[rVV10] PtSnS2Se2 in Cm, #8: B_0 = 40 GPa
[SOGGA11] Ti2TaAlC2 in P-3m1, P substituting for C (next to 3 Ta and 3 Ti), 1 in 16 (remark: doubtful): substitution energy E_sub = 1.88 eV
[r2SCAN meta-GGA] AgCu2TiS4 in I-42m, Se substituting for S, 1 in 16: lattice constant a = 5.427 Å, lattice parameter c = 10.80 Å, mean dopant–neighbour distance over the 4 closest atoms = 2.479 Å, per-atom volume change ΔV/V_0 = 0.849 %
[HISS] GaCuMg2S4 in I-42m, #121, Ag at the Cu position, substitution level 1/5: calculated widest band gap in the vicinity of the Fermi level = 3.680 eV, calculated highest occupied to lowest unoccupied eigenvalue gap = 3.680 eV
[r2SCAN meta-GGA] Al3CuRh4 in Pmmm, #47, neutral Cu-on-Rh antisite defect (next to 4 Al and 4 Cu), supercell of 32 atoms: D(E) averaged from about 0.4 eV below to about 0.4 eV above E_F = 0.320 states/eV per atom
[DFT-LDA] AcYTl2Se4 in P2/m, neutral Y-on-Tl antisite (site 1 of 2), 32-atom cell, from the pure elements: ΔE_f = -1.54 eV
[HSE06 hybrid DFT] Bi2UO6 in P-3m1, #164: calculated E_gap = 2.91 eV
[HSE06 hybrid DFT] WV2 in P63/mmc, #194, (10-10) surface plane, 4.2 Å slab: D(E) averaged from about 0.2 eV below to about 0.2 eV above E_F = 0.894 states/eV per atom